Computed values

monoclinic CuMnO2 by r2SCAN+U -> r2SCAN+U BTE phonon MFP at 50% thermal conductivity accumulation at 300 K 64.7 nm, Γ_4ph/Γ_total of heat-carrying phonons at 300 K (r2SCAN+U, BTE) 14.5 %
Li4V3OF11 (P1) by r2SCAN+U -> r2SCAN+U BTE phonon MFP at 50% thermal conductivity accumulation at 300 K 13.3 nm, Γ_4ph/Γ_total of heat-carrying phonons at 300 K (r2SCAN+U, BTE) 15.6 %
Sr4Mn3O10 (Cmce) by r2SCAN+U -> r2SCAN+U BTE phonon MFP at 50% thermal conductivity accumulation at 300 K 7.7 nm, Γ_4ph/Γ_total of heat-carrying phonons at 300 K (r2SCAN+U, BTE) 14.4 %
Na4Ni5O10 (P-1, no. 2) by r2SCAN+U -> r2SCAN+U BTE phonon MFP at 50% thermal conductivity accumulation at 300 K 24.6 nm, Γ_4ph/Γ_total of heat-carrying phonons at 300 K (r2SCAN+U, BTE) 4.1 %
Na3Mn2SbO6 (C2/m) by r2SCAN+U -> r2SCAN+U BTE phonon MFP at 50% thermal conductivity accumulation at 300 K 31.5 nm, Γ_4ph/Γ_total of heat-carrying phonons at 300 K (r2SCAN+U, BTE) 9.4 %, r2SCAN+U lattice thermal conductivity at 300 K for a grain size of 50 nm, normalized to the bulk value 59.9 %
NiO4Sb2 (P4_2/mbc, no. 135) by r2SCAN+U -> r2SCAN+U BTE phonon MFP at 50% thermal conductivity accumulation at 300 K 21.8 nm, Γ_4ph/Γ_total of heat-carrying phonons at 300 K (r2SCAN+U, BTE) 21.0 %
Ni2O4Si olivine by r2SCAN+U -> r2SCAN+U BTE phonon MFP at 50% thermal conductivity accumulation at 300 K 59.8 nm, Γ_4ph/Γ_total of heat-carrying phonons at 300 K (r2SCAN+U, BTE) 3.2 %
delafossite CuFeO2 (R-3m) by r2SCAN+U -> r2SCAN+U BTE phonon MFP at 50% thermal conductivity accumulation at 300 K 86.9 nm, Γ_4ph/Γ_total of heat-carrying phonons at 300 K (r2SCAN+U, BTE) 18.5 %
wolframite-type MnMoO4 (P2/c, no. 13) by r2SCAN+U -> r2SCAN+U BTE phonon MFP at 50% thermal conductivity accumulation at 300 K 11.5 nm, Γ_4ph/Γ_total of heat-carrying phonons at 300 K (r2SCAN+U, BTE) 5.9 %
Ba2CaF14RhV2 (C2/c, no. 15) by r2SCAN+U -> r2SCAN+U BTE phonon MFP at 50% thermal conductivity accumulation at 300 K 14.4 nm, Γ_4ph/Γ_total of heat-carrying phonons at 300 K (r2SCAN+U, BTE) 11.4 %
NiC2O4 (P21/c) by r2SCAN+U -> r2SCAN+U BTE phonon MFP at 50% thermal conductivity accumulation at 300 K 22.1 nm, Γ_4ph/Γ_total of heat-carrying phonons at 300 K (r2SCAN+U, BTE) 11.0 %
As2Li4O8Zn (P2_1/c, no. 14) by r2SCAN+U -> r2SCAN+U BTE phonon MFP at 50% thermal conductivity accumulation at 300 K 98.7 nm, Γ_4ph/Γ_total of heat-carrying phonons at 300 K (r2SCAN+U, BTE) 6.0 %
spinel GeNi2O4 by r2SCAN+U -> r2SCAN+U BTE phonon MFP at 50% thermal conductivity accumulation at 300 K 183.3 nm, Γ_4ph/Γ_total of heat-carrying phonons at 300 K (r2SCAN+U, BTE) 3.0 %
LaMoO3 (Pnma) by r2SCAN+U -> r2SCAN+U BTE phonon MFP at 50% thermal conductivity accumulation at 300 K 37.8 nm, Γ_4ph/Γ_total of heat-carrying phonons at 300 K (r2SCAN+U, BTE) 8.3 %
MgO2V (R-3m, no. 166) by r2SCAN+U -> r2SCAN+U BTE phonon MFP at 50% thermal conductivity accumulation at 300 K 36.0 nm, Γ_4ph/Γ_total of heat-carrying phonons at 300 K (r2SCAN+U, BTE) 14.8 %
MnO6Ti2Zn (R3, no. 146) by r2SCAN+U -> r2SCAN+U BTE phonon MFP at 50% thermal conductivity accumulation at 300 K 38.4 nm, Γ_4ph/Γ_total of heat-carrying phonons at 300 K (r2SCAN+U, BTE) 10.4 %